Simulation summary

Task: estimate the r2SCAN+rVV10 result for Ca(SCN)₂·2H₂O (Pnma, no. 62).
Answer: gap slope with pressure -81.9 meV/GPa, calculated gap slope with log volume 2.21 eV, calculated least direct gap slope with log volume 2.21 eV and hydrostatic bulk modulus 27.0 GPa